Calculated properties

Formula, Symmetry, System, Theory, Net moment [μB per atom]
Co₂AgCu, "R-3m, #166", "(11-20)-oriented surface, 7.7 Å film", HSE06, 1.00
CoNi₂B, "Cmcm, #63", "(110)-oriented surface, 12.9 Å film", r2SCAN, 0.49